DFT results

Crystal; Symmetry; Method; Result
niobium gallium carbide Nb4GaC2; Cmcm; r2SCAN; "gallium electric field gradient (Vzz) 0.79 ×10²¹ V/m²; EFG asymmetry (Ga) 0.55; Ga quadrupolar coupling constant CQ (absolute value) 3.26 MHz; highest nuclear quadrupole resonance frequency of gallium 1.71 MHz; carbon electric field gradient (Vzz) -0.67 ×10²¹ V/m²; EFG asymmetry (C) 0.09"
zinc vanadium fluoride ZnVF6; C2/m; r²SCAN+U; "zinc electric field gradient (Vzz) -1.65 ×10²¹ V/m²; EFG asymmetry (Zn) 0.15; Zn quadrupolar coupling constant CQ (absolute value) 4.87 MHz; highest nuclear quadrupole resonance frequency of zinc 1.45 MHz; vanadium electric field gradient (Vzz) 11.0 ×10²¹ V/m²; EFG asymmetry (V) 0.16"
Mg5O4(OH)2; P-3m1; r²SCAN+rVV10; "hydrogen electric field gradient (Vzz) 4.62 ×10²¹ V/m²; EFG asymmetry (H) 0.00; H quadrupolar coupling constant CQ (absolute value) 0.319 MHz; highest nuclear quadrupole resonance frequency of hydrogen 0.240 MHz"
Li2ZrGeSe4; P2/m; r2SCAN; "zirconium electric field gradient (Vzz) -5.53 ×10²¹ V/m²; EFG asymmetry (Zr) 0.02; Zr quadrupolar coupling constant CQ (absolute value) 23.5 MHz; highest nuclear quadrupole resonance frequency of zirconium 7.06 MHz; germanium electric field gradient (Vzz) 1.79 ×10²¹ V/m²; EFG asymmetry (Ge) 0.01"
cesium iron vanadium sulfide Cs2FeVS4; Fddd; r²SCAN+rVV10; "vanadium electric field gradient (Vzz) -5.01 ×10²¹ V/m²; EFG asymmetry (V) 0.20; V quadrupolar coupling constant CQ (absolute value) 6.30 MHz; highest nuclear quadrupole resonance frequency of vanadium 1.34 MHz; sulfur electric field gradient (Vzz) 1.33 ×10²¹ V/m²; EFG asymmetry (S) 0.38"
AuOF; R-3; r2SCAN; "oxygen electric field gradient (Vzz) -11.3 ×10²¹ V/m²; EFG asymmetry (O) 0.31; O quadrupolar coupling constant CQ (absolute value) 7.02 MHz; highest nuclear quadrupole resonance frequency of oxygen 2.07 MHz; fluorine electric field gradient (Vzz) 23.8 ×10²¹ V/m²; EFG asymmetry (F) 0.04"
SrAu10Bi; Pmmm; r2SCAN; "strontium electric field gradient (Vzz) 4.88 ×10²¹ V/m²; EFG asymmetry (Sr) 0.09; Sr quadrupolar coupling constant CQ (absolute value) 36.0 MHz; highest nuclear quadrupole resonance frequency of strontium 5.99 MHz; bismuth electric field gradient (Vzz) -22.6 ×10²¹ V/m²; EFG asymmetry (Bi) 0.01"
HfCo4Ga intermetallic; F-43m; r2SCAN; "hafnium electric field gradient (Vzz) 0.00 ×10²¹ V/m²; cobalt electric field gradient (Vzz) -5.06 ×10²¹ V/m²; EFG asymmetry (Co) 0.00; Co quadrupolar coupling constant CQ (absolute value) 51.3 MHz; highest nuclear quadrupole resonance frequency of cobalt 11.0 MHz; gallium electric field gradient (Vzz) 0.00 ×10²¹ V/m²"
Y3PS6; Cmc21; r2SCAN; "phosphorus electric field gradient (Vzz) -9.29 ×10²¹ V/m²; EFG asymmetry (P) 0.16"
cesium silver uranium telluride Cs2Ag2UTe4; C2/m; r²SCAN+rVV10; "cesium electric field gradient (Vzz) -4.85 ×10²¹ V/m²; EFG asymmetry (Cs) 0.06; Cs quadrupolar coupling constant CQ (absolute value) 0.402 MHz; highest nuclear quadrupole resonance frequency of cesium 0.086 MHz; silver electric field gradient (Vzz) -1.13 ×10²¹ V/m²; EFG asymmetry (Ag) 0.31"
Sr2Ru2O7; Fd-3m; r2SCAN; "strontium electric field gradient (Vzz) -20.7 ×10²¹ V/m²; EFG asymmetry (Sr) 0.14; Sr quadrupolar coupling constant CQ (absolute value) 153 MHz; highest nuclear quadrupole resonance frequency of strontium 25.4 MHz; ruthenium electric field gradient (Vzz) -0.83 ×10²¹ V/m²; EFG asymmetry (Ru) 0.70"
calcium iron tantalum oxide Ca2FeTa2O8; C2/c; r²SCAN+U; "tantalum electric field gradient (Vzz) 8.41 ×10²¹ V/m²; EFG asymmetry (Ta) 0.14; Ta quadrupolar coupling constant CQ (absolute value) 645 MHz; highest nuclear quadrupole resonance frequency of tantalum 138 MHz"
magnesium tungsten molybdenum nitride Mg2WMoN4; P-6m2; r2SCAN; "molybdenum electric field gradient (Vzz) -4.47 ×10²¹ V/m²; EFG asymmetry (Mo) 0.00; Mo quadrupolar coupling constant CQ (absolute value) 2.38 MHz; highest nuclear quadrupole resonance frequency of molybdenum 0.713 MHz"
YCuIn4 intermetallic; Cmcm; r2SCAN; "yttrium electric field gradient (Vzz) 2.89 ×10²¹ V/m²; EFG asymmetry (Y) 0.28; copper electric field gradient (Vzz) -0.71 ×10²¹ V/m²; EFG asymmetry (Cu) 0.08; Cu quadrupolar coupling constant CQ (absolute value) 3.80 MHz; highest nuclear quadrupole resonance frequency of copper 1.90 MHz"
Sc2CuSi3; Fmmm; r2SCAN; "copper electric field gradient (Vzz) -0.84 ×10²¹ V/m²; EFG asymmetry (Cu) 0.15; Cu quadrupolar coupling constant CQ (absolute value) 4.45 MHz; highest nuclear quadrupole resonance frequency of copper 2.23 MHz"
nickel iron sulfide Ni8FeS8; Fm-3m; r2SCAN; "nickel electric field gradient (Vzz) -5.62 ×10²¹ V/m²; EFG asymmetry (Ni) 0.11; Ni quadrupolar coupling constant CQ (absolute value) 22.0 MHz; highest nuclear quadrupole resonance frequency of nickel 11.0 MHz"
Ra2VSi2O8; P4bm; r²SCAN+U; "silicon electric field gradient (Vzz) 2.91 ×10²¹ V/m²; EFG asymmetry (Si) 0.88"
Pd7SnSi2; I4/mmm; r2SCAN; "tin electric field gradient (Vzz) -0.86 ×10²¹ V/m²; EFG asymmetry (Sn) 0.00; silicon electric field gradient (Vzz) -0.25 ×10²¹ V/m²; EFG asymmetry (Si) 0.00"
RbFeP2O7; P21/c; r²SCAN+U; "rubidium electric field gradient (Vzz) -3.60 ×10²¹ V/m²; EFG asymmetry (Rb) 0.54; Rb quadrupolar coupling constant CQ (absolute value) 11.6 MHz; highest nuclear quadrupole resonance frequency of rubidium 6.09 MHz; iron electric field gradient (Vzz) 1.07 ×10²¹ V/m²; EFG asymmetry (Fe) 0.31"
CuAgIn4 intermetallic; I4/mcm; r2SCAN; "copper electric field gradient (Vzz) -1.14 ×10²¹ V/m²; EFG asymmetry (Cu) 0.00; Cu quadrupolar coupling constant CQ (absolute value) 6.07 MHz; highest nuclear quadrupole resonance frequency of copper 3.04 MHz; silver electric field gradient (Vzz) -4.22 ×10²¹ V/m²; EFG asymmetry (Ag) 0.00"
silver ruthenium chloride Ag6RuCl12; R-3; r²SCAN+rVV10; "silver electric field gradient (Vzz) -3.93 ×10²¹ V/m²; EFG asymmetry (Ag) 0.61; ruthenium electric field gradient (Vzz) 2.93 ×10²¹ V/m²; EFG asymmetry (Ru) 0.00; Ru quadrupolar coupling constant CQ (absolute value) 32.6 MHz; highest nuclear quadrupole resonance frequency of ruthenium 9.79 MHz"
silver bismuth tin sulfide Ag3Bi3SnS8; R-3m; r2SCAN; "tin electric field gradient (Vzz) -0.38 ×10²¹ V/m²; EFG asymmetry (Sn) 0.00"
yttrium ruthenium gallium germanide Y2RuGa4Ge2; I4/mmm; r2SCAN; "gallium electric field gradient (Vzz) 12.4 ×10²¹ V/m²; EFG asymmetry (Ga) 0.85; Ga quadrupolar coupling constant CQ (absolute value) 51.1 MHz; highest nuclear quadrupole resonance frequency of gallium 28.5 MHz; germanium electric field gradient (Vzz) 2.47 ×10²¹ V/m²; EFG asymmetry (Ge) 0.00"
scandium ruthenium phosphide ScRu6P4; P-6m2; r2SCAN; "scandium electric field gradient (Vzz) -1.28 ×10²¹ V/m²; EFG asymmetry (Sc) 0.00; Sc quadrupolar coupling constant CQ (absolute value) 6.80 MHz; highest nuclear quadrupole resonance frequency of scandium 1.46 MHz"